Calculated properties

[HSE06] MgRh4Zn2In (P4/mmm), Cd substituting for Mg, 1 in 4: substitutional energy = 1.1 eV
[PBEsol] tetragonal yttrium dicarbide, F on the C site (FC), 1 in 16: substitutional energy = -2.0 eV
[SevenNet-0 (machine-learned potential)] Ti3GeO8 (P-4m2), Ta on the Ti site (TaTi) (site 1 of 2), 1 in 12: substitutional energy = 0.4 eV
[r²SCAN+SOC] C14 Laves phase Cd2Ca, W on the Ca site (WCa), 1 in 12 (remark: doubtful: it includes the strain energy of another functional's geometry): substitutional energy = 5.3 eV
[PET-OMAD-S (machine-learned potential)] 4H-elemental silver, Mg at a substitutional site (MgAg) (site 1 of 2), 1 in 48: substitutional energy = -0.7 eV
[r2SCAN] Hf2ScLiO6 (R3), Cd on the Li site (CdLi), 1 in 4 (remark: doubtful): substitutional energy = 4.5 eV
[r²SCAN+rVV10] NiAs-type CuSn, Ag on the Cu site (AgCu), 1 in 16: substitutional energy = 0.4 eV
[MACE-MPA-0 (machine-learned potential)] BiLaRb2Se4 (P2/m), Ge on the Bi site (GeBi), 1 in 4: substitutional energy = 1.4 eV
[WC] Al6IrSi2 (P31m), Ru on the Ir site (RuIr), 1 in 6 (remark: doubtful: it includes the strain energy of another functional's geometry): substitutional energy = 0.7 eV
[HSE06] Ga2In3P4As (Cm), Pb on the Ga site (PbGa) (site 2 of 2), 1 in 6 (remark: doubtful: it includes the strain energy of another functional's geometry): substitutional energy = 2.1 eV
[r2SCAN] RhSi2 (C2/m), Co on the Rh site (CoRh) (site 2 of 2), 1 in 12: substitutional energy = 0.6 eV
[PET-OMat-S+D3(BJ) (machine-learned potential)] PdZrSi (Pnma), Hf on the Zr site (HfZr), 1 in 8: substitutional energy = 0.2 eV
[AM05] LaNi2In (Pmma), Hg substituting for In, 1 in 8 (remark: doubtful: it includes the strain energy of another functional's geometry): substitutional energy = 0.1 eV
[r²SCAN+D3(BJ)-ATM+SOC] AlMoTiN (P6_3mc), W on the Mo site (WMo), 1 in 8: substitutional energy = 0.4 eV
[r²SCAN+rVV10] Ni7Pd2Fe2Mn (P-4m2), Au on the Pd site (AuPd), 1 in 8 (remark: doubtful: it includes the strain energy of another functional's geometry): substitutional energy = 0.4 eV
[WC] ordered Mo0.5W0.5O3 (P4mm), Nb on the W site (NbW), 1 in 4 (remark: doubtful: it includes the strain energy of another functional's geometry): substitutional energy = 0.0 eV